When N on O's site near the interface of amorphous SiO2 on amorphous InGaZnO4 (1.3 Å into the amorphous InGaZnO4 from interface 1) is calculated with HISS (remark: one site in one model; a metastable level in HSE06; the same calculation in HSE06 missed its lab check), the (+1/0) charge transition level above the VBM of amorphous InGaZnO4 is 1.46 eV.
We ran r²SCAN on Si-on-Hf substitutional defect near the amorphous HfO2/amorphous InGaZnO4 heterointerface (d_int = 2.6 Å (in a-HfO2, from interface #1)) (remark: one site in one model; a metastable level in HSE06; the same calculation in HSE06 missed its lab check) and found that its (+1/0) charge transition level above the VBM of amorphous InGaZnO4 is 0.41 eV.